Calculated properties

At the r2SCAN+D3(BJ) level, Pt3PdTi2Zr2Si4 (Fmm2) shows a mh* (harmonic average over directions) of 0.607 mₑ and an alloy formation enthalpy from the P-4m2 parent compounds ZrTiPt2Si2 and ZrTiPd2Si2 of 0.431 meV per atom.